First-principles data

Calculations on RuCp(CO) adsorbed on Ru(10-11) with rev-vdW-DF2 yield a shortest bond from adsorbate Ru to surface Ru of 2.58 Å, a nearest-neighbour C_ads–Ru_surf distance of 2.17 Å, a nearest-neighbour O_ads–Ru_surf distance of 2.17 Å, a longest Ru-C bond length in the adsorbate of 2.27 Å, a maximum C–C bond distance in the adsorbate of 1.44 Å and a C–O bond length in the adsorbate of 1.26 Å.